Computed values

SiO2 in a low-density amorphous state, one Kr atom, single-cell bottleneck in a ring containing 8 silicon and 8 oxygen atoms, center-to-nearest-atom distance 2.72 Å in the pristine glass, closest approach 2.95 Å between Kr and O by rev-vdW-DF2 on r2SCAN+rVV10 geometries (remark: not checked against measurements; the glass is a bond-switching model) → gas permeation barrier, taken as the maximum insertion energy along the easiest path through the glass with respect to the free gas 0.23 eV, migration energy Em (deepest site to the peak of the lowest-barrier path across the glass) 0.53 eV
organosilicate glass (SiCOH) with one methyl group to each Si (modelled as Si22C22O33H66), one H2 molecule, at one cell's bottleneck, centred 1.28 Å from the nearest atom of the undisturbed glass, closest contact H to H 2.20 Å by rev-vdW-DF2 on r2SCAN+rVV10 geometries (remark: not checked against measurements; the glass is a bond-switching model) → gas permeation barrier, taken as the maximum insertion energy along the easiest path through the glass with respect to the free gas 0.22 eV, migration energy Em (deepest site to the peak of the lowest-barrier path across the glass) 0.34 eV
p-OSG (SiCOH) with 2 CH3 per 3 Si (cell composition Si27C18O45H54), one H2O molecule, single-cell bottleneck, center-to-nearest-atom distance 2.07 Å in the pristine glass, closest approach 1.98 Å between H and O by rev-vdW-DF2 on r2SCAN+rVV10 geometries (remark: the same calculation in r2SCAN+rVV10 missed its lab check on average over such films; the glass is a bond-switching model) → gas permeation barrier, taken as the maximum insertion energy along the easiest path through the glass with respect to the free gas -0.27 eV, migration energy Em (deepest site to the peak of the lowest-barrier path across the glass) 0.16 eV
hydrogenated amorphous carbon (a-C:H) with 36% H (modelled as C96H54), one Kr atom, at one cell's bottleneck, in a ring of 17 C atoms, centred 1.51 Å from the nearest atom of the undisturbed glass, closest contact Kr to H 2.21 Å by rev-vdW-DF2 on r2SCAN+rVV10 geometries (remark: not checked against measurements; the glass is a bond-switching model) → gas permeation barrier, taken as the maximum insertion energy along the easiest path through the glass with respect to the free gas 3.14 eV, migration energy Em (deepest site to the peak of the lowest-barrier path across the glass) 2.94 eV
borophosphosilicate glass (Si28B6P4O75, B:P:Si = 3:2:14), one HCl molecule, single-cell bottleneck, center-to-nearest-atom distance 1.49 Å in the pristine glass, closest approach 1.97 Å between H and O by r2SCAN+rVV10 (remark: not checked against measurements; the glass is a bond-switching model; for the intact gas, which may also react with the glass; the gas reacts beyond the saddle) → gas permeation barrier, taken as the maximum insertion energy along the easiest path through the glass with respect to the free gas 1.76 eV, migration energy Em (deepest site to the peak of the lowest-barrier path across the glass) 2.34 eV, zero-point energy correction to the permeation barrier 0.06 eV
Si40O40N18C10H14 model of amorphous SiOCN with 11 at.% hydrogen, one Ne atom, one cell's bottleneck, 9 Si/1 C/3 N/5 O ring, center 2.07 Å from nearest pristine-glass atom, min. contact 2.28 Å (Ne–H) by r2SCAN on r2SCAN+rVV10 geometries (remark: not checked against measurements; the glass is a bond-switching model) → gas permeation barrier, taken as the maximum insertion energy along the easiest path through the glass with respect to the free gas 0.46 eV, migration energy Em (deepest site to the peak of the lowest-barrier path across the glass) 0.52 eV
hydrogenated amorphous silicon carbide (SiC:H) with 42% H (modelled as Si40C44H60), one Kr atom, at one cell's bottleneck, in a ring of 9 Si and 9 C atoms, centred 1.42 Å from the nearest atom of the undisturbed glass, closest contact Kr to H 2.16 Å by rev-vdW-DF2 on r2SCAN+rVV10 geometries (remark: not checked against measurements; the glass is a bond-switching model) → gas permeation barrier, taken as the maximum insertion energy along the easiest path through the glass with respect to the free gas 2.77 eV, migration energy Em (deepest site to the peak of the lowest-barrier path across the glass) 3.13 eV
amorphous Si2N2O network, one He atom, at the diffusion bottleneck of one model cell, within a ring of 5 silicon, 4 nitrogen and 1 oxygen atoms, centred 2.1 Å from the nearest atom of the undistorted glass, with a closest contact of 2.23 Å between He and N by PBE0-D3(BJ) on r2SCAN+rVV10 geometries (remark: not checked against measurements; a learned potential made the glass) → gas permeation barrier, taken as the maximum insertion energy along the easiest path through the glass with respect to the free gas 0.88 eV, migration energy Em (deepest site to the peak of the lowest-barrier path across the glass) 0.86 eV
hydrogenated amorphous silicon carbonitride (a-SiCN:H, 21 at.% H, Si46N32C26H28 cell), one CO molecule, at the bottleneck window of one cell, a ring made up of 11 Si, 7 C and 4 N, centered 1.87 Å from the nearest atom of the guest-free glass, shortest contact r(O···H) = 2.07 Å by rev-vdW-DF2 on r2SCAN+rVV10 geometries (remark: not checked against measurements; the glass is a bond-switching model; for the intact gas, which may also react with the glass) → gas permeation barrier, taken as the maximum insertion energy along the easiest path through the glass with respect to the free gas 0.58 eV
amorphous HfO2 network, one Ar atom, single-cell bottleneck in a ring containing 5 hafnium and 5 oxygen atoms, center-to-nearest-atom distance 1.43 Å in the pristine glass, closest approach 2.46 Å between Ar and O by r2SCAN+rVV10 (remark: not checked against measurements; a learned potential made the glass; bonds of the glass change) → gas permeation barrier, taken as the maximum insertion energy along the easiest path through the glass with respect to the free gas 5.17 eV, migration energy Em (deepest site to the peak of the lowest-barrier path across the glass) 4.39 eV, zero-point energy correction to the permeation barrier 0.04 eV
amorphous SiO2 containing one OH for every six silicon atoms (simulated as Si36O75H6), one CO molecule, single-cell bottleneck, center-to-nearest-atom distance 2.35 Å in the pristine glass, closest approach 2.55 Å between C and O by r2SCAN on r2SCAN+rVV10 geometries (remark: not checked against measurements; the glass is a bond-switching model; one of the path's saddles is unconfirmed, so the barrier may be too low) → gas permeation barrier, taken as the maximum insertion energy along the easiest path through the glass with respect to the free gas 0.50 eV, migration energy Em (deepest site to the peak of the lowest-barrier path across the glass) 0.63 eV
P2O5-SiO2 glass with an atomic ratio Si:P of 8:1 (model composition Si32P4O74), one HF molecule, single-cell bottleneck in a ring containing 7 silicon and 7 oxygen atoms, center-to-nearest-atom distance 2.52 Å in the pristine glass, closest approach 1.80 Å between H and O by r2SCAN+rVV10 (remark: not checked against measurements; the glass is a bond-switching model) → gas permeation barrier, taken as the maximum insertion energy along the easiest path through the glass with respect to the free gas -0.30 eV, migration energy Em (deepest site to the peak of the lowest-barrier path across the glass) 0.52 eV, zero-point energy correction to the permeation barrier 0.08 eV
amorphous Al3O3N network, one Ar atom, at one supercell's bottleneck, ringed by 6 Al, 1 N and 5 O atoms and centred 1.33 Å from the nearest atom of the empty host, with a closest Ar–O contact of 2.58 Å by rev-vdW-DF2 on r2SCAN+rVV10 geometries (remark: not checked against measurements; a learned potential made the glass; bonds of the glass change; a lower path may be missing) → gas permeation barrier, taken as the maximum insertion energy along the easiest path through the glass with respect to the free gas 6.05 eV, migration energy Em (deepest site to the peak of the lowest-barrier path across the glass) 3.78 eV
amorphous Si4O5N2 network, one HCl molecule, at one supercell's bottleneck, ringed by 7 Si, 3 N and 4 O atoms and centred 2.14 Å from the nearest atom of the empty host, with a closest H–O contact of 1.55 Å by r2SCAN on r2SCAN+rVV10 geometries (remark: not checked against measurements; a learned potential made the glass; for the intact gas, which may also react with the glass; a lower path may be missing; the top is approximate, as no saddle converged) → gas permeation barrier, taken as the maximum insertion energy along the easiest path through the glass with respect to the free gas 3.07 eV, migration energy Em (deepest site to the peak of the lowest-barrier path across the glass) 2.96 eV
hydrogenated amorphous silicon, with 10% H (modelled as H12Si108), one CH4 molecule, at one cell's bottleneck, centred 1 Å from the nearest atom of the undisturbed glass, closest contact H to Si 2.10 Å by PBE0-D3(BJ) on r2SCAN+rVV10 geometries (remark: not checked against measurements; a learned potential made the glass; bonds of the glass change; what the saddle joins is unconfirmed; the barrier is only a lower bound for its path; one of the path's saddles is unconfirmed, so the barrier may be too low; a lower path may be missing) → gas permeation barrier, taken as the maximum insertion energy along the easiest path through the glass with respect to the free gas 4.68 eV, migration energy Em (deepest site to the peak of the lowest-barrier path across the glass) 5.04 eV
amorphous sp²-BN, one He atom, diffusion bottleneck in one simulation cell, ring of 8 B + 8 N, center 2.03 Å from the nearest unperturbed host atom, closest contact d(He–B) = 2.17 Å by r2SCAN on r2SCAN+rVV10 geometries (remark: not checked against measurements; the glass is a bond-switching model) → gas permeation barrier, taken as the maximum insertion energy along the easiest path through the glass with respect to the free gas 0.44 eV, migration energy Em (deepest site to the peak of the lowest-barrier path across the glass) 0.41 eV
amorphous HfAl2O5 network, one He atom by PBE0-D3(BJ) on r2SCAN+rVV10 geometries (remark: not checked against measurements; a learned potential made the glass) → median of ETS − E_gas for permeation over 5 cells (TS: highest point of the easiest path through the glass, gas: free-gas reference state) 1.57 eV, activation energy for diffusion, from the most stable site to the top of the easiest path through the glass (median of 5 cells) 1.29 eV
silicon oxycarbide (amorphous, 9 at% C, 0 at% H, model formula Si42C10O64), one H2O molecule, single-cell bottleneck in a ring containing 9 silicon and 9 oxygen atoms, center-to-nearest-atom distance 2.36 Å in the pristine glass, closest approach 1.71 Å between H and O by r2SCAN+rVV10 (remark: not checked against measurements; the glass is a bond-switching model; for the intact gas, which may also react with the glass) → gas permeation barrier, taken as the maximum insertion energy along the easiest path through the glass with respect to the free gas -0.01 eV, migration energy Em (deepest site to the peak of the lowest-barrier path across the glass) 0.84 eV, zero-point energy correction to the permeation barrier 0.10 eV
amorphous HfSiO4 network, one He atom by r2SCAN+rVV10 (remark: not checked against measurements; a learned potential made the glass) → median of ETS − E_gas for permeation over 5 cells (TS: highest point of the easiest path through the glass, gas: free-gas reference state) 0.47 eV, ZPE-corrected permeation barrier (highest point on the lowest-barrier path through the glass, relative to the free gas, median of 5 cells) 0.52 eV, activation energy for diffusion, from the most stable site to the top of the easiest path through the glass (median of 5 cells) 0.50 eV, diffusion barrier including zero-point energy, from the lowest-energy site to the top of the easiest path through the glass (median over 5 cells) 0.53 eV
a-SiOₓ (x = 1.75, Si40O70 model), one H2 molecule by r2SCAN on r2SCAN+rVV10 geometries (remark: not checked against measurements; the glass is a bond-switching model) → median of ETS − E_gas for permeation over 5 cells (TS: highest point of the easiest path through the glass, gas: free-gas reference state) 0.47 eV, activation energy for diffusion, from the most stable site to the top of the easiest path through the glass (median of 5 cells) 0.52 eV